DFT results

With hybrid DFT (HSE06), we obtain for interstitial chromium in rhombohedral barium titanate (remark: a lower state may be missing; this method missed its lab check on levels) a classical barrier to nonradiative capture (electron capture at charge +3) of 0.59 eV.